tetragonal YCuSe2 [P-42_1m, #113] | r2SCAN | hole mass (in the ab plane): 1.2 m_e | hole mass (along c): 0.75 m_e
alpha-bismuth stannate [Cc, #9] | r²SCAN shifted to the HSE06 gap | refractive index at long wavelengths: 2.18 | electronic permittivity: 4.77 | refractive index at 589 nm: 2.26 | birefringence at long wavelengths: 0.020 | birefringence at 589 nm: 0.022 | Abbe number: 23
Heusler Ni2HfAl [Fm-3m] | r2SCAN | plasma frequency: 4.79 eV | rms Fermi velocity: 4.25 ×10⁵ m/s | resistivity times mean free path: 9.41 ×10⁻¹⁶ Ω m²
tetragonal V5CoIr4 [P4/mmm, #123] | r2SCAN | states at the Fermi level: 0.92 per eV per atom
monoclinic RbBiMnSe3 [P2_1/m, #11] | r²SCAN+rVV10 | mean Bader charge (Rb): 0.81 e | mean Bader charge (Bi): 1.16 e | mean Bader charge (Mn): 1.03 e | mean Bader charge (Se): -1.00 e
orthorhombic BaPd4B [Pnma, #62] | r2SCAN | mean Bader basin volume (Ba): 23.2 Å³ | mean Bader basin volume (Pd): 18.5 Å³ | mean Bader basin volume (B): 7.3 Å³
tetragonal BaAgO2 [P4/mmm, #123] | r2SCAN | shear modulus: 50.6 GPa | Young's modulus: 129 GPa | Poisson ratio: 0.28 | density: 6.87 g/cm³ | hydrostatic bulk modulus: 90.2 GPa | universal anisotropy index: 0.71
tetragonal La6SnBi [P4/mmm, #123] | r2SCAN | wavelength (dip in reflectance): 440 nm | reflectance (dip in reflectance): 45 %
orthorhombic ScMgCu10 [Pmmm, #47] | r2SCAN | resistivity times mean free path along worst axis: 13.9 ×10⁻¹⁶ Ω m²
monoclinic Sc2Ir2Ga3Ge [Cm, #8] | r2SCAN | volume: 16.7 Å³ per atom
CaAgSb2 [P4/nmm] | r²SCAN+rVV10 | mean Bader charge (Ca): 1.39 e | mean Bader charge (Ag): -0.23 e | mean Bader charge (Sb): -0.58 e
orthorhombic Y2Pd3Pt3 [Pmmm, #47] | r2SCAN | interband ε2 (0.5 eV): 14 | interband ε2 (0.75 eV): 8.8 | interband ε2 (1 eV): 7.3 | interband ε2 (1.25 eV): 9.4 | interband ε2 (1.5 eV): 15 | interband ε2 (2 eV): 22
orthorhombic Pd8Zn2In [Immm, #71] | r2SCAN | plasma frequency: 4.16 eV | rms Fermi velocity: 4.81 ×10⁵ m/s | resistivity times mean free path: 15.4 ×10⁻¹⁶ Ω m² | lowest plasma frequency: 4.04 eV | highest plasma frequency: 4.28 eV | resistivity times mean free path along best axis: 15.2 ×10⁻¹⁶ Ω m²
monoclinic RhAuAl2 [Cm, #8] | r2SCAN | resistivity times mean free path along worst axis: 33.1 ×10⁻¹⁶ Ω m²
BiInO3 [R3c] | r2SCAN | shear modulus: 31.5 GPa | Young's modulus: 84.5 GPa | Poisson ratio: 0.34 | density: 8.52 g/cm³ | hydrostatic bulk modulus: 83.3 GPa | universal anisotropy index: 2.3
orthorhombic ZnSeO4 (zinc selenate) [Pmn2_1, #31] | r²SCAN shifted to the HSE06 gap | onset of direct absorption at 1 per μm: 5.07 eV | theoretical onset above band gap: 0.54 eV | onset of direct absorption at 10 per μm: 5.96 eV | direct absorption at 589 nm: 0.00 per μm | efficiency of an ideal solar cell 0.5 μm thick by direct absorption: 0.0 %
rhombohedral CoPaF6 [R-3, #148] | r²SCAN+U | energy of formation: -3.44 eV per atom
tetragonal Sr2Rh4PdSb3 [P-4m2, #115] | r2SCAN | mean Bader charge (Sr): 1.41 e | mean Bader charge (Rh): -0.66 e | mean Bader charge (Pd): -0.37 e | mean Bader charge (Sb): 0.07 e
orthorhombic Ca2SnP [Cmcm, #63] | r²SCAN+rVV10 | colour CIELAB (L*): 72 | colour CIELAB (a*): -3 | colour CIELAB (b*): -2 | colour CIELAB (C*): 4
tetragonal Sr2RhIrSi2 [P-4m2, #115] | r²SCAN+rVV10 | permittivity at 633 nm (ε1): -2.1 | permittivity at 633 nm (ε2): 11
LaFe4Al8 [I4/mmm] | r2SCAN | electrons per atom (filled shells, Al 3p): 2.3 | band centre from the Fermi level (filled shells, Al 3p): -3.71 eV
cubic RuZn3 [Pm-3m, #221] | r2SCAN | mean Bader charge (Ru): -0.51 e | mean Bader charge (Zn): 0.17 e
AsP2 [C2/m] | r²SCAN+rVV10 | reflectance (450 nm): 36 % | reflectance (550 nm): 34 % | reflectance (633 nm): 34 % | reflectance (650 nm): 33 %
monoclinic Sc4CTe2S [P2/m, #10] | r2SCAN | field gradient Vzz (C): -0.42 ×10²¹ V/m² | field gradient's asymmetry (C): 0.14 | field gradient Vzz (S): -1.66 ×10²¹ V/m² | field gradient's asymmetry (S): 0.92 | quadrupole coupling size (S): 2.79 MHz | highest NQR line (S): 1.58 MHz
rhombohedral La2Ir3Al [R-3m, #166] | r2SCAN | colour CIELAB (L*): 78 | colour CIELAB (a*): 1 | colour CIELAB (b*): 2 | colour CIELAB (C*): 2
hexagonal Y6FeBi2 [P-62m, #189] | r²SCAN+rVV10 | theoretical band gap with spin-orbit coupling: 0.00 eV
orthorhombic Ba2SeF2 [Fddd, #70] | r²SCAN + spin-orbit coupling | valence spin splitting: 0.00 meV | valence spin splitting coefficient α: 0.00 eV Å | conduction spin splitting: 0.00 meV | conduction spin splitting coefficient α: 0.00 eV Å
tetragonal Sr3CoO5 [I4/mcm, #140] | r²SCAN+U | mean spins with what they induce (Co): 5 μB
hexagonal Mg6IrGa2 [P-62m, #189] | r2SCAN | mean Bader basin volume (Mg): 7.1 Å³ | mean Bader basin volume (Ir): 46.2 Å³ | mean Bader basin volume (Ga): 39.9 Å³
triclinic Ba2ZnSc(BO3)3 [P-1, #2] | r2SCAN | energy above hull: 0.0 meV/atom | cohesive energy: 6.30 eV/atom | density: 4.49 g/cm³
CsTl [Fddd] | r2SCAN | nearest neighbours (Tl–Tl): 3.06 Å | nearest neighbours (Cs–Tl): 3.77 Å
rhombohedral Ag3SeO3F3 [R3, #146] | r2SCAN | energy of formation: -0.86 eV per atom